DFT results

| formula | symmetry | method | result |
|---|---|---|---|
| rhombohedral Ba$_3$Mn$_2$O$_8$ | #166 | r2SCAN+U | OH* binding free energy ΔG_OH 0.08 eV; η$_{OER}$ 0.62 V; free energy change from *OH to *O 1.50 eV; absolute deviation of ΔG_O − ΔG_OH from 1.6 eV 0.10 eV |
| orthorhombic Ca$_2$CrO$_4$ | #33 | r2SCAN+U | OH* binding free energy ΔG_OH -0.25 eV; η$_{OER}$ 0.95 V; free energy change from *OH to *O 1.51 eV; absolute deviation of ΔG_O − ΔG_OH from 1.6 eV 0.09 eV |
| Magnéli phase V$_4$O$_7$ | - | r2SCAN+U | OH* binding free energy ΔG_OH 0.49 eV; η$_{OER}$ 1.87 V; free energy change from *OH to *O 0.42 eV |
| Li4Mo3O8 | C2 | r2SCAN+U | OH* binding free energy ΔG_OH -1.16 eV; η$_{OER}$ 1.67 V; free energy change from *OH to *O 0.31 eV |
| tetragonal WMo$_2$O$_6$ | #136 | r2SCAN+U | OH* binding free energy ΔG_OH -0.10 eV; η$_{OER}$ 1.26 V; free energy change from *OH to *O 0.26 eV; absolute deviation of ΔG_O − ΔG_OH from 1.6 eV 1.34 eV |
| orthorhombic CoPt$_3$O$_6$ | #65 | r2SCAN+U | OH* binding free energy ΔG_OH 2.00 eV; η$_{OER}$ 0.77 V; free energy change from *OH to *O 1.86 eV; absolute deviation of ΔG_O − ΔG_OH from 1.6 eV 0.26 eV |
| tetragonal KLiSmTaO$_5$ | #129 | r²SCAN | OH* binding free energy ΔG_OH 1.48 eV; η$_{OER}$ 0.99 V; free energy change from *OH to *O 2.22 eV; absolute deviation of ΔG_O − ΔG_OH from 1.6 eV 0.62 eV |
| orthorhombic HgNb$_2$O$_6$ | #60 | r²SCAN | OH* binding free energy ΔG_OH 2.20 eV; η$_{OER}$ 1.29 V; free energy change from *OH to *O 2.52 eV; absolute deviation of ΔG_O − ΔG_OH from 1.6 eV 0.92 eV |
| orthorhombic GdMnO$_3$ | #62 | r2SCAN+U | OH* binding free energy ΔG_OH 0.03 eV; η$_{OER}$ 0.65 V; free energy change from *OH to *O 1.59 eV; absolute deviation of ΔG_O − ΔG_OH from 1.6 eV 0.01 eV |